ωB97X-D3(BJ) gives gaseous quartet RhH2F4 (remark: a species has a lower, rearranged form; a species is a high-lying quartet, not what would really form) a μ of 0.02 D. ωB97X-D3(BJ) predicts that gaseous SiH3OOH has a μ of 1.45 D. ωB97X-D3(BJ) predicts that gaseous Sn(CH3O)2Cl2 has a μ of 0.39 D. ωB97X-D3(BJ) predicts that gaseous RhH(acac)F(CO) (acac: acetylacetonate) (remark: a species has a lower, rearranged form) has a μ of 5.60 D.